formula; space group; method; result
trigonal CoCrO₆Te; P3̄1c; r2SCAN meta-GGA; "Curie transition temperature 299 K; magnetic ordering temperature in the mean-field approximation 398 K; total magnon bandwidth W_mag 125 meV"
monoclinic Ge₂PtSr₂; C2/m; r2SCAN meta-GGA; Fermi-level density of states 0.37 per eV per atom
YScAg6; C2/m; r2SCAN meta-GGA; "Re εr at 633 nm wavelength -3.5; imaginary part of the relative permittivity at 633 nm 11"
orthorhombic C₂Cr₂Mn; Cmcm; r2SCAN meta-GGA; "stiffness coefficient c44 104 GPa; stiffness coefficient c55 123 GPa; stiffness coefficient c66 156 GPa"